First-principles data

Compound & Case & Functional & Remark & Distance from Cl to the nearest host atom [Å] & CN(Cl) \\
\hline
additional Cl atom in a-W$_2$C & mean over cells, at the most stable site & r2SCAN & a most stable site has a host atom moved to another place, and a lower one may have been missed; a learned potential made the glass & 2.37 & 5.3 \\